Task: estimate the result of a mean-field microkinetic model on r2SCAN+rVV10//rev-vdW-DF2 (worse than guessing on published processes) for thermal atomic layer deposition of Mo₃Si from MoCl₅, followed by SiHCl₃ and then H₂, on the Si-terminated Mo₃Si(110) surface (doses: 10 Pa for 2 s then 100 Pa for 10 s then 100 Pa for 10 s, with 5 s purges) (remark: this model missed its lab check; some by-products' volatility is assumed; etching; that may be false, as this functional puts deposition too far uphill; the amount may depend on the film's assumed reach).
Answer: net Mo GPC at 400 °C -0.32 atoms/nm²